DFT results

Formula & Space group & Case & Theory & Remark & Result \\
\hline
a-InGaZnO (In:Ga:Zn = 2:1:3) & - & Zn atom (bonded to 4 O; 3.04 Å from the defect) at interstitial H (charge +1; as a hydroxyl; nearest metals In at 2.3 Å, Zn at 2.5 Å, In at 2.6 Å, Zn at 3.0 Å and In at 3.1 Å) & DFT (r2SCAN) & such values missed their lab check; a learned potential made the glass; the sign means little, as η is near 1 & C_Q (e²qQ/h) of ⁶⁷Zn 22.1 MHz; electric field gradient asymmetry parameter 0.95 \\
am-In$_{2}$O$_{3}$ & - & O atom (bonded to 3 In; 3.19 Å from the defect) at interstitial H (charge -1; as a hydroxyl; nearest metals In at 2.6 Å, In at 2.7 Å, In at 3.0 Å, In at 3.2 Å and In at 3.2 Å) & DFT (r2SCAN) & not checked against measurements; a learned potential made the glass; it may ionize in a larger cell; metals trap two of the electrons, and in HSE06 such forms are almost never as stable as charge +1; includes a lasting rearrangement of the glass; without the cell's charged background, about 0.2 eV higher per unit of positive charge; with the core hole its sign may differ & O 1s BE shift (initial state only) vs. mean O BE of the defect-free film -0.68 eV; O 1s binding energy shift without final-state effects, relative to the same atom in the absence of the defect -0.63 eV \\
a-InGaZnO (In:Ga:Zn = 2:1:2) & - & O atom (bonded to 1 Ga and 3 Zn; 3.50 Å from the defect) at interstitial H (charge -1; as H on metal; nearest metals Zn at 1.6 Å, Zn at 1.7 Å, Ga at 2.8 Å, Zn at 3.3 Å and Ga at 3.3 Å) & LAK on r²SCAN geometries & such values missed their lab check; a learned potential made the glass; usually not the lowest form at this charge & ¹⁷O NMR quadrupolar coupling parameter C_Q 3.83 MHz \\
AlCl3 adsorbed on Si0.5Ge0.5(100), with OH on each dimer's Si and H on its Ge, on alternate sides of the row & - & coverage 0.82 per nm², intact & ωB97M-V//r²SCAN+rVV10 & not checked against measurements; one random arrangement of the alloy; counts from the monomer, though the vapour can be largely dimers & binding energy to the surface (negative if bound) -1.96 eV \\
gas-phase dissociative electron attachment e⁻ + BH(NMe2)2 → B(NMe2)2 + H⁻ & - & - & B2GP-PLYP-D3(BJ)//ωB97X-D3(BJ) & not checked against measurements & thermodynamic threshold energy at 0 K 3.92 eV \\
amorphous Si$_{3}$N$_{4}$ with 4.3 NH$_{2}$ and 4.3 NH per 100 Å² of surface & - & reaction HexSH → C6H13S* + H* (by S-H scission, opening one of the surface's Si-N bonds; HexSH = hexanethiol), 1.16 nm² cell, gas at 10 Pa & transition-state theory on r²SCAN+rVV10 & this method missed its lab check on sticking probabilities; its edge-sharing tetrahedra may be unusually reactive; one patch of a glass that a learned potential made; the slab has a lower form; with estimated vibrations & log10(A / s⁻¹) for the reaction from the adsorbed state at 250 °C 11.5; log10 of the rate constant from the adsorbed state in s⁻¹ at 250 °C 3.7 \\
Si(111), with one CH3 on each top Si atom & - & etch step (*Si)3Si(CH3) + HF(g) + H2O(g) → (*Si)2SiF(CH3) + *SiH + H2O(g) (HF breaking the Si-Si back bond, with H2O as the proton's relay), 1.15 nm² cell & r²SCAN+rVV10 & - & TS imag. freq. (lower limit) 1162 cm-1 \\
Rh & Fm$\bar{3}$m & freestanding 1.14 nm thick membrane with (100) surface orientation, made, 6 atomic layers & DFT (r2SCAN) & - & geometry-optimised interlayer separation (layers 1 and 2 from the top) 1.820 Å; geometry-optimised interlayer separation (layers 2 and 3 from the top) 1.900 Å; geometry-optimised interlayer separation (layers 3 and 4 from the top) 1.916 Å \\
5-layer-thick WSe$_{2}$ nanosheet stacked in the order AbA, BaB, AbA, BaB, AbA & - & sites lettered from the bottom, anions in capitals & HSE06 on r²SCAN+rVV10 geometries & not checked against measurements & theoretical VBM–CBM gap 1.61 eV \\
amorphous SiOCN with 11% H (modelled as Si40O40N18C10H14) & - & one N2 molecule, at one cell's bottleneck, in a ring of 10 Si, 2 C, 2 N and 6 O atoms, centred 2.19 Å from the nearest atom of the undisturbed glass, closest contact N to H 2.31 Å & r²SCAN+rVV10 & not checked against measurements; the glass is a bond-switching model; for the intact gas, which may also react with the glass & permeation activation energy E$_{P}$ (maximum along the most favorable pathway through the glass, measured from the free gas) 0.80 eV; diffusion activation energy E$_{D}$ (maximum along the most favourable pathway through the glass, measured from the most stable site) 1.10 eV; zero-point energy correction to the permeation barrier 0.06 eV \\
adsorbate-free Cu (111) facet & - & Br atom (bonded to Hf, and to Cu of the surface; one of 2 alike) of intact adsorbed HfBr4, coverage 1.14 per nm² & r²SCAN ΔSCF on r²SCAN+rVV10 geometries & its lab check passed, but had no case like this & bromine 3d5/2 electron binding energy below the Fermi level after calibration against a single experimental peak 68.99 eV \\
wurtzite AlN alloyed with Zn and Ti at 8.33% and 8.33% of the cation sites, respectively & - & (0001) film at -1% biaxial strain, one quasi-random Al40Zn4Ti4N48 cell & DFT-PBEsol & not checked against measurements & longitudinal sound velocity v$_{33}$^D 9.93 km/s \\
hexagonal GaN & - & strontium at the gallium position (SrGa), charge -1, no free-carrier scattering, 1e20 defects/cm³, averaged over directions & PBEsol (partly with r²SCAN force constants) + T-matrix and Boltzmann transport & the same calculation in r2SCAN missed its lab check on dopants that give free carriers; the defect's scattering is probably a little low; from a small supercell, whose images affect the defect strongly & k$_{L}$ (T = 200 K) 130 W/m·K; k$_{L}$ (T = 400 K) 77.6 W/m·K; k$_{L}$ (T = 600 K) 56.9 W/m·K \\
am-InGaZnO$_{4}$ & - & O atom (bonded to 2 In and 2 Zn; to 2 In and 1 Zn without the defect; 2.40 Å from the defect) at interstitial H (charge -1; as H on metal; nearest metals Zn at 1.7 Å, Zn at 1.8 Å, In at 2.2 Å, Zn at 2.5 Å and In at 3.2 Å) & DFT (r2SCAN) & not checked against measurements; a learned potential made the glass; usually not the lowest form at this charge; without the cell's charged background, about 0.2 eV higher per unit of positive charge; with the core hole its sign may differ & O 1s BE shift (initial state only) vs. mean O BE of the defect-free film 0.03 eV; O 1s binding energy shift without final-state effects, relative to the same atom in the absence of the defect -0.34 eV \\
hexagonal La$_{2}$O$_{3}$ & P$\bar{3}$m1 & sodium at the lanthanum position (NaLa), with the pure elements as reservoirs & r²SCAN with HSE06 band edges & not checked against measurements & midgap formation energy 5.24 eV; q minimizing the formation energy E$_{f}$(q) at E$_{F}$ = E$_{g}$/2 above the VBM -2 e \\
gaseous Cu(Me-amd) & - & name: (N,N'-dimethylacetamidinato)copper & ωB97M-V//ωB97X-D3(BJ) & not checked against measurements & adiabatic electron affinity EA_ad (anion undergoes rearrangement) 0.80 eV \\
isolated Cd atom on unsupported graphene with a carbon divacancy & - & - & RPBE on r²SCAN+rVV10 geometries & the same calculation in r2SCAN+rVV10 missed its lab check & E$_{b}$ at the lowest-energy site, relative to the free atom (positive = bound) -0.55 eV; energy at the top of the pass-through barrier, relative to the atom far from the sheet 1.94 eV; energy at the global minimum site vs. adatom on the pristine sheet 0.43 eV; transition-state energy for passing through the sheet, relative to an adatom on the pristine sheet 1.83 eV \\
two-atom system of uncharged Ge and Ru in free space & - & lowest electronic state found, classical scattering by the repulsive part of the potential, by centre-of-mass energy & scalar-relativistic CCSD(T) & not checked against measurements & cross section for momentum transfer at an energy of 100 eV 4.31 Å² \\
LuSn$_{2}$Zn & P4/nmm & r2SCAN structure & HSE06 + Boltzmann transport with a constant mean free path & the same calculation in r2SCAN missed its lab check & apparent carrier density 1/(e·abs(⟨R$_{H}$⟩)) at 295 K 2.18 ×10²² cm⁻³; Hall mobility μ$_{H}$ at 295 K per nanometer of mean free path 2.00 cm²/(V s) \\
bare (110) face of tungsten & - & reaction C6H13S* → C6H13* + S* at a full inhibitor layer of hexanethiol (bound by HexSH → C6H13S* + ½ H2; 6.1 per nm²), 1.48 nm² cell & transition-state theory on rev-vdW-DF2//r²SCAN+rVV10 & r2SCAN+rVV10 missed its lab check on layers' densities and losses; the products may lie far above their lowest places; the reference surface relaxed to a lower form & log10 of the rate constant of the reverse reaction in s⁻¹ at 250 °C 8.1 \\
NiSi & Pnma & phosphorus atoms randomly occupying silicon lattice sites, 6.2 per 100 lattice sites, or 12% of the Si sites & DFT-PBEsol & - & r.m.s. atomic displacement √⟨u²⟩ relative to the lattice sites 0.04 Å; largest principal strain against the perfect crystal at equal volume (in any cell, uncertain by up to 2 points) 1.5 % \\
gaseous BMe3(AsH3)⁻ & - & doublet, in loosely held pieces, anion of: (arsine)trimethylboron & ωB97X-D3(BJ) & - & B partial atomic charge (Hirshfeld) -0.03 e; unpaired spin population on boron from Hirshfeld analysis 0.14 \\
reaction TiCp(NH)Cl2* → TiCpNCl2* + H* on N/Ti-terminated TiN(100) & - & - & r²SCAN+rVV10//rev-vdW-DF2 & this method puts whole depositions too far uphill & ΔE of reaction with adsorbates at infinite separation 0.45 eV \\
an extra Sn atom in amorphous AlN & - & charge +4, Fermi level at mid-gap, mean over cells' lowest sites & HSE06 on r²SCAN geometries & not checked against measurements; a learned potential made the glass & insertion energy relative to an isolated Sn atom 1.14 eV \\